Calculated properties

a mean-field microkinetic model on r2SCAN+rVV10//rev-vdW-DF2 (worse than guessing on published processes) gives Rh-on-Rh(211) thermal ALD (Rh(hfac)(CO)2 → H2O) (doses: 10 Pa for 2 s then 100 Pa for 10 s, with 5 s purges, hfac: hexafluoroacetylacetonate) (remark: this model missed its lab check; every site acts as a step edge in the model; the precursor already loosens a ligand as it lands; the model has no sink for the precursor's carbon, so any that stays limits growth; no sign that the precursor is stable; the slab's lower magnetic state isn't used; the window has gaps) an ALD window upper limit (scan range 50–400 °C) of 400 °C.